When ordered Mg0.25Cd0.75S0.75Se0.25 in Pmm2, #25 is calculated with WC (remark: doubtful: it includes the strain energy of another functional's geometry), the energy relative to the Pmmm order is -2.944 meV/atom.
We ran PBEsol on PbCdSn2TeSe3 in Fmmm, #69 and found that its energy relative to the Pmmm order is 3.607 meV/atom.
We ran RPA@r²SCAN on W2NiPt in P4/mmm, #123 and found that its energy relative to the Pmmm order is -11.11 meV/atom.
We ran HSE06 on Y2ScInN4 in C2 and found that its energy relative to the Pmmm order is -18.11 meV/atom.
We ran optPBE-vdW on Hf3NbN4 in C2/c, #15 (remark: doubtful: it includes the strain energy of another functional's geometry) and found that its energy relative to the Pmmm order is -10.56 meV/atom.
When VZnHgGa in Pmma, #51 is calculated with PET-OMat-S (machine-learned potential), the energy relative to the Pmmm order is 16.71 meV/atom.
When MgHfZnCd in I4/mmm is calculated with SG4 (remark: doubtful: it includes the strain energy of another functional's geometry), the energy relative to the Pmmm order is -21.09 meV/atom.
We ran SG4 on TaNi3AlGa in Pmm2, #25 (remark: doubtful: it includes the strain energy of another functional's geometry) and found that its energy relative to the Pmmm order is 1.019 meV/atom.
When Cs4AuH3 in Fmmm, #69 (Fmmm ordered phase) is calculated with PBEsol, the energy relative to the Pmmm order is 0.003 meV/atom.
When ordered PbS0.25Se0.25Te0.5 in C2, #5 is calculated with TPSS (remark: doubtful: it includes the strain energy of another functional's geometry), the energy relative to the Pmmm order is -23.55 meV/atom.
When ordered WMo2Al0.5Ga0.5 in P-1, #2 (P-1 ordered phase) is calculated with HSE06 (remark: doubtful: it includes the strain energy of another functional's geometry), the energy relative to the Pmmm order is -0.777 meV/atom.